First-principles data

Formula, Symmetry, Case, Functional, Remark, Result
MgSiPAs, Cc, "(0 1 0) face, thickness t = 16.5 Å", DFT (PBEsol), -, surface energy γ 0.80 J/m²
In₃Ga₄P₅As₂, Cm, "neutral Ga_P (site 2 of 5), supercell size: 42 atoms, reference: pure elements", HSE06 hybrid DFT, doubtful: it includes the strain energy of another functional's geometry, formation enthalpy 2.85 eV
Zr₂Fe₈SiGe₃, Amm2, -, DFT (PBEsol), -, E_f -0.43 eV/atom
RbCl3, P-1, "(100) surface, 11.0 Å film", r2SCAN meta-GGA, -, computed E_g (direct) 2.603 eV
Sc₂Ag₃, I4/mmm, "(1 1 0) face, thickness t = 9.8 Å", r2SCAN meta-GGA, -, surface energy γ 1.21 J/m²
AgAlSTe, Cc, -, DFT (PBEsol), -, average volume per atom 24.9 Å³ per atom
Sn₂Si₂CGe₃, Cmm2, -, r2SCAN meta-GGA, -, cell parameter a 7.872 angstrom; lattice constant b 15.64 angstrom; unit-cell parameter c 5.561 angstrom
Sc₅Au₄In, P4/mmm, "(1 0 1) face, thickness t = 13.2 Å", r2SCAN+SOC, -, computed band gap 0.00 eV
TiAu₂, I4/mmm, -, PBEsol+DMFT, -, largest persistent d-electron local moment in the paramagnet 0.417 μB; largest instantaneous d-shell magnetic moment 1.686 μB; quasiparticle mass renormalization 1.472
InGa₅Al₂N₈, C222, "neutral Hᵢ, calculated in a cell of 32 atoms", r2SCAN meta-GGA, -, maximum host-atom displacement Δr_max 0.176 angstrom
Hf₂InTe₄, P2/m, "neutral In_Hf (site 2 of 2), calculated in a cell of 28 atoms", HSE06 hybrid DFT, -, N(E) within ~0.4 eV of E_F 0.261 states/eV per atom
Ti₆CN₂, P4₂/mnm, "As_N, site fraction 1/8", r2SCAN meta-GGA, -, substitution energy 4.52 eV